Simulation summary

(010) monoclinic HfGa5ZnN7 surface (space group Cm, no. 8) | RPBE (remark: on (010), C next to Hf, H to Hf and N) | RPBE energy barrier for dissociative chemisorption of CH4(g): 0.66 eV | ΔE‡(CH4* dissociation, RPBE): 0.85 eV | RPBE energy of the CH4 dissociation transition state relative to the gas-phase molecule and clean surface: 0.66 eV
orthorhombic MgLa2Si2 (space group Cmmm, no. 65) | DFT (r2SCAN) | bulk elastic modulus: 56 GPa
(100) cubic NbHf3C4 surface (space group Pm-3m, no. 221) | the study of adsorption in HSE06+D4 (starting from r2SCAN's structures) (remark: on one of two sides that nearly tie) | E_ads(H) from HSE06+D4: -0.44 eV
orthorhombic ZnCuGeO4 (space group C222_1, no. 20) | hybrid DFT (HSE06) (remark: the magnetic order is undecided) | net spin moment: 0.1 μB/atom